Calculated properties

Q: What does LAK on r2SCAN geometries give for an O atom (bonded to 1 Ga and 2 Zn at 1.79 to 2.00 Å) in amorphous Ga-Zn-O with Ga:Zn = 1:5 (quenched sample no. 4, free of defects) (remark: such values missed their lab check; a learned potential made the glass)?
A: The quadrupole coupling C_Q of ¹⁷O is 4.82 MHz.